Computed values

Within r2SCAN, a neutral oxygen vacancy (site 2 of 7) in monoclinic sodium hexatitanate (space group C2/m) (42-atom cell) is found to have a mean outward relaxation of the nearest neighbours around the defect of 0.199 Å and a largest displacement magnitude among host-lattice atoms of 0.478 Å. Within r2SCAN, a neutral Sn vacancy in Zr5Sn3Si (space group P63/mcm) (36-atom cell) is found to have a mean outward relaxation of the nearest neighbours around the defect of -0.006 Å and a largest displacement magnitude among host-lattice atoms of 0.086 Å. Within r2SCAN, a neutral As vacancy (site 2 of 3) in GaAl5As3Sb3 (space group Pm) (24-atom cell) is found to have a mean outward relaxation of the nearest neighbours around the defect of -0.106 Å and a largest displacement magnitude among host-lattice atoms of 0.637 Å. Within r2SCAN, a neutral Co vacancy (next to 10 Co and 2 Ge) in Co8Ge (space group I4/mmm) (27-atom cell) is found to have a mean outward relaxation of the nearest neighbours around the defect of -0.011 Å and a largest displacement magnitude among host-lattice atoms of 0.096 Å. Within r2SCAN, a neutral rhodium-on-zinc antisite in cubic ScRhZn₄ (space group F4̄3m) (24-atom cell) is found to have a mean outward relaxation of the nearest neighbours around the defect of 0.017 Å and a largest displacement magnitude among host-lattice atoms of 0.128 Å. A neutral iron-on-germanium antisite in hexagonal Fe₆BGe₂ (space group P6̄2m) (27-atom cell) was studied in PBEsol, where its mean outward relaxation of the nearest neighbours around the defect equals 0.006 Å and its largest displacement magnitude among host-lattice atoms equals 0.199 Å. A neutral Mg vacancy in SrMgAl3 (space group I-4m2) (45-atom cell) was studied in r2SCAN, where its mean outward relaxation of the nearest neighbours around the defect equals -0.427 Å and its largest displacement magnitude among host-lattice atoms equals 0.431 Å. A neutral N vacancy (site 2 of 3) in Ca2MnWN4 (space group Pmn21) (32-atom cell) was studied in HSE06, where its mean outward relaxation of the nearest neighbours around the defect equals 0.254 Å and its largest displacement magnitude among host-lattice atoms equals 0.421 Å. A neutral gold-on-manganese antisite in cubic MnAuCuAl (space group F4̄3m) (32-atom cell) was studied in r2SCAN, where its mean outward relaxation of the nearest neighbours around the defect equals 0.086 Å and its largest displacement magnitude among host-lattice atoms equals 0.128 Å. Within r2SCAN, a neutral palladium-on-vanadium antisite in tetragonal MgV₂Pd₉ (space group P4/mmm) (48-atom cell) (remark: doubtful) is found to have a mean outward relaxation of the nearest neighbours around the defect of 0.043 Å and a largest displacement magnitude among host-lattice atoms of 0.052 Å. Within r2SCAN, a neutral arsenic-on-phosphorus antisite in tetragonal Al₂PAs (space group P4̄m2) (32-atom cell) is found to have a mean outward relaxation of the nearest neighbours around the defect of 0.061 Å and a largest displacement magnitude among host-lattice atoms of 0.061 Å. Within r2SCAN, a neutral copper-on-iridium antisite in tetragonal Ru₃IrCu₂Al₆ (space group P4mm) (48-atom cell) is found to have a mean outward relaxation of the nearest neighbours around the defect of 0.000 Å and a largest displacement magnitude among host-lattice atoms of 0.040 Å. Within HSE06, a neutral arsenic-on-antimony antisite in trigonal InAl₃As₃Sb (space group P3m1) (32-atom cell) is found to have a mean outward relaxation of the nearest neighbours around the defect of -0.126 Å and a largest displacement magnitude among host-lattice atoms of 0.146 Å. Within r2SCAN, a neutral Si vacancy (site 2 of 4) in W3Ti5Si8 (space group Pmm2) (32-atom cell) is found to have a mean outward relaxation of the nearest neighbours around the defect of 0.006 Å and a largest displacement magnitude among host-lattice atoms of 0.276 Å. A neutral arsenic vacancy (site 2 of 4) in rhombohedral Ga₄AlAs₄Sb (space group R3m) (30-atom cell) was studied in r2SCAN, where its mean outward relaxation of the nearest neighbours around the defect equals -0.194 Å and its largest displacement magnitude among host-lattice atoms equals 0.473 Å. Within r2SCAN, a neutral silicon vacancy (8-fold site) in C49-titanium disilicide (30-atom cell) is found to have a mean outward relaxation of the nearest neighbours around the defect of -0.016 Å and a largest displacement magnitude among host-lattice atoms of 0.087 Å. A neutral titanium-on-indium antisite in orthorhombic Ti₆InBi (space group Amm2) (32-atom cell) was studied in r2SCAN, where its mean outward relaxation of the nearest neighbours around the defect equals -0.076 Å and its largest displacement magnitude among host-lattice atoms equals 0.109 Å. Within r2SCAN, a neutral Ru vacancy (site 2 of 3) in MnRu5Al4 (space group P4/mmm) (40-atom cell) (remark: doubtful) is found to have a mean outward relaxation of the nearest neighbours around the defect of -0.020 Å and a largest displacement magnitude among host-lattice atoms of 0.054 Å. A neutral Cu vacancy in MgLa2Cu2 (space group P4/mbm) (30-atom cell) was studied in r2SCAN (remark: doubtful: the result may have an error that comes from the set-up or the analysis), where its mean outward relaxation of the nearest neighbours around the defect equals 0.059 Å. Within r2SCAN, a neutral zinc vacancy (site 2 of 3) in tetragonal Au₄Zn₃In (space group P4/mmm) (32-atom cell) is found to have a mean outward relaxation of the nearest neighbours around the defect of -0.104 Å and a largest displacement magnitude among host-lattice atoms of 0.109 Å. Within r2SCAN, a neutral arsenic-on-indium antisite (site 4 of 6) in monoclinic In₆P₃AsSb₂ (space group Pm) (24-atom cell) is found to have a mean outward relaxation of the nearest neighbours around the defect of -0.023 Å and a largest displacement magnitude among host-lattice atoms of 0.163 Å. A neutral scandium vacancy (14-fold site) in orthorhombic Sc₂NiAl (space group Pmm2) (32-atom cell) was studied in r2SCAN (remark: doubtful: the result may have an error that comes from the set-up or the analysis), where its mean outward relaxation of the nearest neighbours around the defect equals -0.062 Å. A neutral niobium-on-tantalum antisite (14-fold site) in tetragonal Ta₄Nb₃W (space group P4/mmm) (32-atom cell) was studied in r2SCAN, where its mean outward relaxation of the nearest neighbours around the defect equals -0.001 Å and its largest displacement magnitude among host-lattice atoms equals 0.020 Å. A neutral aluminum-on-hafnium antisite (site 4 of 5) in tetragonal Hf₁₂ZrAl₃ (space group P4/mmm) (32-atom cell) was studied in r2SCAN, where its mean outward relaxation of the nearest neighbours around the defect equals -0.027 Å and its largest displacement magnitude among host-lattice atoms equals 0.109 Å. Within r2SCAN, a neutral O vacancy (next to 1 Hf and 2 Ti) in Hf2TiGeO8 (space group P2/m) (24-atom cell) is found to have a mean outward relaxation of the nearest neighbours around the defect of 0.145 Å and a largest displacement magnitude among host-lattice atoms of 0.160 Å. Within r2SCAN, a neutral indium-on-gallium antisite (next to 1 As and 3 P) in monoclinic In₂GaP₂As (space group Cm) (36-atom cell) is found to have a mean outward relaxation of the nearest neighbours around the defect of 0.143 Å and a largest displacement magnitude among host-lattice atoms of 0.145 Å. A neutral tin vacancy (site 2 of 3) in trigonal Au₂Cu₃InSn₆ (space group P3̄m1) (36-atom cell) was studied in r2SCAN, where its mean outward relaxation of the nearest neighbours around the defect equals 0.048 Å and its largest displacement magnitude among host-lattice atoms equals 0.186 Å. A neutral Mn vacancy (site 3 of 4) in Hf3NbMn8 (space group R3m) (36-atom cell) was studied in PBEsol, where its mean outward relaxation of the nearest neighbours around the defect equals -0.040 Å and its largest displacement magnitude among host-lattice atoms equals 0.058 Å. A neutral Cl vacancy in Rb2TcCl6 (space group Fm-3m) (36-atom cell) was studied in r2SCAN, where its mean outward relaxation of the nearest neighbours around the defect equals 0.296 Å and its largest displacement magnitude among host-lattice atoms equals 0.296 Å. Within r2SCAN, a neutral gallium-on-silicon antisite in hexagonal Fe₃GaSi₂ (space group P6/mmm) (36-atom cell) is found to have a mean outward relaxation of the nearest neighbours around the defect of 0.044 Å and a largest displacement magnitude among host-lattice atoms of 0.046 Å. A neutral Ti vacancy in TiCo7 (space group Fm-3m) (32-atom cell) was studied in r2SCAN (remark: doubtful), where its mean outward relaxation of the nearest neighbours around the defect equals -0.084 Å and its largest displacement magnitude among host-lattice atoms equals 0.084 Å. Within PBEsol, a neutral palladium vacancy (3-fold site) in trigonal Sr₃Pd₄Bi₂Sb₂ (space group P3̄m1) (44-atom cell) is found to have a mean outward relaxation of the nearest neighbours around the defect of 0.090 Å and a largest displacement magnitude among host-lattice atoms of 0.091 Å.